Calculated properties

Cd₃PbSe₄ (space group No. 221)
functional: DFT-r2SCAN
density of states within about 0.2 eV of the Fermi level: 0.127 states/eV per atom
shear modulus (Hill average): 29.19 GPa
Young's modulus (Hill average): 75.81 GPa
elastic constant C11: 113.2 GPa
elastic constant C12: 37.40 GPa
elastic constant C44: 24.49 GPa